Computed values

Within HSE06 hybrid DFT, the ruthenium interstitial (Ruᵢ) in sapphire (Al₂O₃) (charge +1, spin 1/2, about Ci symmetry, nucleus: O with 4 Al at 1.86 to 2.06 Å and 1 Ru at 2.23 Å, 2.23 Å from the atom with the most spin, mean of 2 alike) is found to have a ¹⁷O A-tensor eigenvalue of smallest magnitude of -83.9 MHz, an oxygen-17 hyperfine interaction tensor eigenvalue with the middle absolute value of -84.2 MHz, a ¹⁷O A-tensor eigenvalue of largest magnitude of -134 MHz and a core-polarization contribution to the ¹⁷O isotropic hyperfine coupling constant of 12.4 MHz.
Within HSE06 hybrid DFT, the lanthanum-lithium pair (La_Hf–Liᵢ) in baddeleyite-type HfO₂ (charge +2, spin 1, about C1 symmetry, nucleus: O with 1 Li at 2.03 Å, 2 Hf at 2.08 to 2.30 Å, 1 O at 2.22 Å and 1 La at 2.38 Å, with the most spin) is found to have a ¹⁷O A-tensor eigenvalue of smallest magnitude of 8.07 MHz, an oxygen-17 hyperfine interaction tensor eigenvalue with the middle absolute value of 8.19 MHz, a ¹⁷O A-tensor eigenvalue of largest magnitude of -119 MHz and a core-polarization contribution to the ¹⁷O isotropic hyperfine coupling constant of 36.2 MHz.
Within HSE06 hybrid DFT, K on Ga's site in beta-Ga2O3 (space group C2/m) (charge +2, spin 2, on the Ga site with 4 O at a mean 1.84 Å, about C1 symmetry, nucleus: O with 3 Ga at 1.86 to 2.01 Å, 5.29 Å from the atom with the most spin) (remark: a lower, rearranged state exists; the ground state is unsure) is found to have a ¹⁷O A-tensor eigenvalue of smallest magnitude of 2.84 MHz, an oxygen-17 hyperfine interaction tensor eigenvalue with the middle absolute value of 2.93 MHz, a ¹⁷O A-tensor eigenvalue of largest magnitude of -42.2 MHz and a core-polarization contribution to the ¹⁷O isotropic hyperfine coupling constant of 13.0 MHz.
The nitrogen-vacancy pair (N_O–V_Mg) in MgO (charge +1, spin 1, about Cs symmetry, nucleus: O with 6 Mg at 2.07 to 2.15 Å, 3.95 Å from the atom with the most spin, mean of 2 alike) was studied in HSE06 hybrid DFT, where its ¹⁷O A-tensor eigenvalue of smallest magnitude equals -0.15 MHz, its oxygen-17 hyperfine interaction tensor eigenvalue with the middle absolute value equals -0.20 MHz, its ¹⁷O A-tensor eigenvalue of largest magnitude equals -1.39 MHz and its core-polarization contribution to the ¹⁷O isotropic hyperfine coupling constant equals 0.20 MHz.